Calculated properties

[HISS] molecular N2 at an interstitial site in a-In-Zn-O (In:Zn atomic ratio 1:5), next to a cavity, relaxed structure at charge 0: N2 molecule bound to Zn through one N at 2.21 Å, other N not metal-bound, EF at CBM, vs. N2(g) (remark: a learned potential made the glass; not checked against measurements; without dispersion; one site in one model): E_f (q = 0) = 1.56 eV